According to DFT-r2SCAN, MgMnGa2 (P4/mmm) has a product of resistivity and electron mean free path along the least favourable axis of 19.5 ×10⁻¹⁶ Ω m². At the r2SCAN+rVV10 level, NaInThCl6 (P-31c) shows an abs(CQ) for In of 10.4 MHz, a highest NQR transition frequency for In of 1.73 MHz, a principal EFG component Vzz at the Th site of 2.55 ×10²¹ V/m², an asymmetry parameter of the electric field gradient at Th of 0.00, an abs(CQ) for Th of 192 MHz and a highest NQR transition frequency for Th of 57.5 MHz. At the DFT-r2SCAN level, Sr4PtCu3 (Pmm2) shows an unscreened plasma frequency of 3.54 eV, an rms electron group velocity at EF of 5.45 ×10⁵ m/s, a resistivity–mean free path product (ρλ) of 22.7 ×10⁻¹⁶ Ω m², an ωp,min of 2.36 eV, a maximum plasma frequency of 4.50 eV and a ρλ product along the best axis of 14.4 ×10⁻¹⁶ Ω m². At the DFT-r2SCAN level, BaAg2ZnF6 (P21/c) shows a principal EFG component Vzz at the Ag site of -5.97 ×10²¹ V/m², an asymmetry parameter of the electric field gradient at Ag of 0.44, a principal EFG component Vzz at the Ba site of -14.4 ×10²¹ V/m², an asymmetry parameter of the electric field gradient at Ba of 0.55, an abs(CQ) for Ba of 82.2 MHz and a highest NQR transition frequency for Ba of 43.2 MHz. At the r2SCAN+rVV10 level, the 237Np Mössbauer spectrum of RbNpS2 (P63/mmc) shows a Np IS vs. NpAl2 of 23 mm/s. At the DFT-r2SCAN level, CaMgAg2 (R-3m) shows a Mg–Ag nearest-neighbor distance of 2.83 Å and a Ca–Ag nearest-neighbor distance of 3.02 Å. At the DFT-r2SCAN level, ScNi2As2 (P4/nmm) shows a Re(ε) at 633 nm of -4.6 and an imaginary part of the dielectric function at 633 nm of 22. At the DFT-r2SCAN level, Sc2ZrInN (P4/mmm) shows a Bader volume averaged over Sc sites of 11.7 Å^3, a Bader volume averaged over Zr sites of 16.9 Å^3, a Bader volume averaged over In sites of 34.8 Å^3 and a Bader volume averaged over N sites of 14.0 Å^3. At the DFT-r2SCAN level, PrSi (Pnma) shows an electronic density of states at the Fermi level N(EF) of 0.65 per eV per atom. At the r2SCAN+rVV10 level, SrLaTe2 (P-3m1) (remark: metallic, and in good metals electrons carry most of the heat) shows a bulk modulus divided by modulus of rigidity of 1.95, a compressional wave velocity of 3.73 km/s, a transverse speed of sound of 2.06 km/s, a Debye sound velocity vD of 2.30 km/s, a Debye characteristic temperature of 209 K and a minimal lattice thermal conductivity (k_min) of 0.41 W m⁻¹ K⁻¹. According to DFT-r2SCAN, Sc3Rh2Ga9 (Immm) has an electron occupation of the 3d subshell per scandium atom of 1.8, a scandium 3d band centre (filled states only, Fermi level at zero) of -2.20 eV, an electron occupation of the 4d subshell per rhodium atom of 8.4, a rhodium 4d band centre (filled states only, Fermi level at zero) of -2.94 eV, an electron occupation of the 4s subshell per gallium atom of 1.0 and a gallium 4s band centre (filled states only, Fermi level at zero) of -7.53 eV. According to r2SCAN+rVV10, Na4UPu3Se8 (R-3m) has an effective mass of conduction electrons within the a–b plane of 3.8 m_e and an electron mass parallel to the c-axis of 29 m_e. At the r2SCAN+rVV10 level, Cd3SeS2 (Fdd2) shows a principal EFG component Vzz at the Se site of -1.01 ×10²¹ V/m² and an asymmetry parameter of the electric field gradient at Se of 0.39. At the r2SCAN shifted to the HSE06 gap level, Er3GaS6 (Cmc21) (remark: 4f levels left out) shows a direct absorption onset at α = 1 μm⁻¹ of 3.34 eV, a theoretical absorption onset relative to the band gap of 0.24 eV, a direct absorption onset at α = 10 μm⁻¹ of 3.94 eV, a direct-transition absorption coefficient α(589 nm) of 0.00 per μm and an ideal solar cell efficiency for a 0.5 μm thick absorber with direct absorption only of 2.1 %. According to DFT-r2SCAN, Mn2MoAl (P4/mmm) has an unscreened plasma frequency of 3.81 eV, an rms electron group velocity at EF of 3.73 ×10⁵ m/s, a resistivity–mean free path product (ρλ) of 14.1 ×10⁻¹⁶ Ω m², an ωp,min of 3.69 eV, a maximum plasma frequency of 4.04 eV and a ρλ product along the best axis of 13.8 ×10⁻¹⁶ Ω m². At the DFT-r2SCAN level, YCoRhSi2 (I-4m2) shows a bare intraband plasma frequency ħω_p of 4.09 eV, a lowest principal unscreened plasma frequency of 3.48 eV, a position of the lowest plasmon resonance of 17.23 eV, a −ε1/ε2 at 633 nm of 0.22, a fraction of incident sunlight absorbed by an opaque specimen of 44 % and a daylight transmittance of a 10 nm film of 35 %. According to DFT-HSE06, FrCoBr3 (P63/mmc) has a theoretical band gap Eg of 3.8 eV. According to DFT-r2SCAN, Yb4Ni10Ga21 (C2/m) has a Bader volume averaged over Yb sites of 14.7 Å^3, a Bader volume averaged over Ni sites of 14.2 Å^3 and a Bader volume averaged over Ga sites of 15.4 Å^3. At the DFT-r2SCAN level, YbNi2H6 (P6/mmm) shows a product of resistivity and electron mean free path along the least favourable axis of 23.6 ×10⁻¹⁶ Ω m². At the DFT-r2SCAN level, RaTi(BO3)2 (R-3m) shows an effective mass of conduction electrons within the a–b plane of 1.5 m_e. At the DFT-r2SCAN level, AlTi4Se8 (F-43m) shows a Bader volume averaged over Al sites of 6.7 Å^3, a Bader volume averaged over Ti sites of 10.2 Å^3 and a Bader volume averaged over Se sites of 30.2 Å^3. At the DFT-r2SCAN level, the 99Ru Mössbauer spectrum of Ca2Ru3CuGe4 (P-4m2) shows a mean IS (vs. metallic Ru) of -0.44 mm/s. According to DFT-r2SCAN, TaIrGa (P-62m) has an electron occupation of the 4p subshell per gallium atom of 2.4 and a gallium 4p band centre (filled states only, Fermi level at zero) of -4.26 eV. According to DFT-r2SCAN, La4Sn (Imma) has a Re(ε) at 633 nm of -7.9 and an imaginary part of the dielectric function at 633 nm of 23.